Calculated properties

Task: estimate the LAK on r2SCAN geometries result for an O atom (bonded to 3 In and 1 Zn; 3.99 Å from the defect) at interstitial H (charge -1; as a hydroxyl; nearest metals Ga at 2.4 Å, Zn at 2.5 Å, Zn at 2.5 Å, Zn at 2.9 Å and Ga at 3.1 Å) in low-density a-InGaZnO<sub>4</sub> model with ρ = 5.53 g·cm⁻³ (remark: such values missed their lab check; a learned potential made the glass; it may ionize in a larger cell; metals trap two of the electrons, and in HSE06 such forms are almost never as stable as charge +1; includes a lasting rearrangement of the glass).
Answer: oxygen-17 quadrupolar coupling C_Q 2.08 MHz